Calculations on the reaction Si2H6* → 2 SiH3* on Si-terminated CoSi2(111) with rev-vdW-DF2 (remark: this method missed its lab check; an adsorbed state has a lower form, perhaps behind a barrier) yield an energy barrier for the surface reaction from the adsorbed initial state of 0.75 eV.